{"compound": "RhTeCl", "space_group": "Pmmn", "method": "r2SCAN+D4", "density [g/cm³]": 6.29, "energy above competing phases [meV/atom]": 57, "states at Fermi level [per eV per atom]": 0.20}